Compound  Space group  System  Functional  Average nearest-neighbour interatomic distance [Å]  Shortest As–neighbor distance in the first coordination shell [Å]  Longest As–X distance (X = first-shell neighbor) [Å]
tetragonal cadmium diarsenide  I4$_1$22  -2.25% uniaxial strain along [110], other dimensions held  HSE  2.521  2.429  2.715